Calculated properties

r2SCAN+rVV10 predicts that CuCrSnSe4 (Imma) has a ΔHf of -0.58 eV/atom. r²SCAN gives Na3LuSb2 (Ibam) a cell volume per atom of 32.5 A^3/atom. r²SCAN gives Ba2CePdO6 (Fm-3m) a ρ of 6.90 g/cm^3 and an E_coh of 5.50 eV/atom. r²SCAN predicts that Cs2Te5 (Cmcm) has a magnetic moment per atom of 0.00 Bohr magnetons per atom. r²SCAN gives PbCuO2 (Imma) a maximum altermagnetic splitting ΔE_max of 0.21 eV, a mean altermagnetic spin-splitting energy ⟨ΔE⟩ of 0.040 eV and an altermagnetic (AM) stabilisation energy ΔE = min(E_non-AM) − min(EAM) of 13.9 meV per magnetic atom. r2SCAN+rVV10 gives BaAg2Hg2O4 (P4/nbm) a ΔHf of -0.98 eV/atom. PBE0 predicts that RbBiF6 (Fm-3m) has a magnetic moment per atom of 0.00 Bohr magnetons per atom. r²SCAN predicts that Mn3B10 (P-1) has a calculated band-gap energy of 0.00 eV.